DFT results

## monoclinic As16P16Si16SrZn15 (C2)
r2SCANh results
calculated band gap including spin-orbit coupling: 1.87 eV
mass density: 4.08 g/cm^3
energy relative to the most stable decomposition products: 44 meV/atom

## monoclinic Bi4Ge5IrO18 (Pm)
r²SCAN results
formation enthalpy: -1.44 eV/atom